Calculated properties

Formula & System & Method & d_min(H-Ta) at the H solute [Å] & Voronoi volume of the H solute [Å3] \\
\hline
H in bcc Ta at the Σ = 3 symmetric tilt boundary, GB plane (111), rotation axis [1-10] & optimal segregation site, A = 0.76 nm² per solute atom & r²SCAN & 1.98 & 11.1 \\